Simulation summary

Within r2SCAN, a (001) slab of monoclinic Pd2AsSe in No. 14 (11.4 Å film) is found to have a surface energy of 0.82 J/m².

Ta substituting for Hf in Hf2CrB6 in P-31m (1 in 6) was studied in SevenNet-0 (machine-learned potential), where its substitution energy equals 0.79 eV.

A neutral Ni vacancy (VNi) in hexagonal Fe2CoNi in No. 187 (36-atom cell) was studied in PBEsol, where its mean outward shift of the defect site's first shell of neighbours equals -0.032 Å and its largest shift of a host atom equals 0.056 Å.

A neutral La vacancy (VLa) in tetragonal La2Ir3RhGe4 in No. 115 (30-atom cell) was studied in HSE06, where its density of states within about 0.4 eV of the Fermi level equals 0.423 states/eV per atom.

Within r2SCAN, a (11-20) film of ordered ZrZnGa0.5Al0.5 (about 8 Å thick, with In for the outermost Al) is found to have a work function of 4.55 eV.

rhombohedral Cd2In2O5 in No. 160 was studied in PBEsol, where its elastic constant C44 equals 22.61 GPa, its Poisson's ratio (Hill average) equals 0.405, its longitudinal speed of sound in a polycrystal equals 4.975 km/s, its transverse speed of sound in a polycrystal equals 1.987 km/s and its elastic Debye temperature equals 274.2 K.

Te substituting for Cl (site 3 of 4) in SrCl4 in P-1 (1 in 24) was studied in HSE06, where its calculated gap between filled and empty levels equals 1.575 eV, its net spin moment of the cell equals 1 μB and its largest spin moment on one atom equals 0.620 μB.

The (100) surface of SrZnRhSn2 in P4/nmm (9.1 Å film) was studied in OFR2, where its density of states within about 0.2 eV of the Fermi level equals 0.548 states/eV per atom.

A (100) slab of tetragonal MgZrRh in No. 129 (16.2 Å film) was studied in PBEsol, where its calculated band gap equals 0.00 eV.

A neutral Sn-on-Cd antisite in ilmenite CdSnO3 in R-3 (40-atom cell, from the pure elements) was studied in r2SCAN, where its formation energy equals 1.07 eV.

Within r²SCAN+rVV10, a sheet of LiZnCl3 is found to have an electron affinity of 2.77 eV.

A (10-10) film of Ca3Mg3In2Ga (about 14 Å thick (on the ordered crystal's own axes), with Li for the outermost Ca) was studied in r2SCAN (remark: doubtful), where its density of states within about 0.2 eV of the Fermi level equals 0.436 states/eV per atom.

The (001) surface of TiNbAu in P4/nmm (9.2 Å film) was studied in r2SCAN, where its density of states within about 0.2 eV of the Fermi level equals 1.158 states/eV per atom.

A neutral Ir vacancy in RuIrCu2Al8 in P422 (48-atom cell) was studied in TM, where its density of states within about 0.4 eV of the Fermi level equals 0.416 states/eV per atom.

Within MS0, Cl substituting for Se (site 1 of 3) in Ga8Se3S5 in P1 (1 in 6) (remark: doubtful: it includes the strain energy of another functional's geometry) is found to have a substitution energy of 0.94 eV.

Within PBEsol+DMFT, Ti3Ru in Cmcm is found to have a largest lasting moment of a d shell in the paramagnet of 0.199 μB, a largest instantaneous moment of a d shell of 1.675 μB and a mass enhancement of the quasiparticles of 1.171.